| formula | space group | theory | imaginary part of the interband dielectric function at 0.5 eV | imaginary part of the interband dielectric function at 0.75 eV | imaginary part of the interband dielectric function at 1 eV | imaginary part of the interband dielectric function at 1.25 eV | imaginary part of the interband dielectric function at 1.5 eV | imaginary part of the interband dielectric function at 2 eV |
|---|---|---|---|---|---|---|---|---|
| Sr$_{2}$AgAs | Amm2, orthorhombic | r2SCAN+rVV10 | 17 | 8.7 | 6.4 | 5.3 | 7.6 | 17 |